Computed values

When K_Mg in cubic MgZn3Se4 (space group P-43m, cubic) (an ordered alloy) is calculated with DD-RSH-CAM, the shortest K–Se separation, defect charge +1 is 2.92 Å, the magnitude of the K displacement from its lattice site for defect charge +1 is 1.27 Å, the shortest K–Se separation, defect charge -1 is 2.87 Å and the magnitude of the K displacement from its lattice site for defect charge -1 is 0.09 Å.

We ran hybrid DFT (HSE06) on K_i in alpha-GeSe (space group Pnma, orthorhombic) (remark: this charge state isn't settled) and found that its shortest K–Se separation, defect charge +1 is 2.78 Å and its shortest K–Se separation, defect charge -1 is 2.82 Å.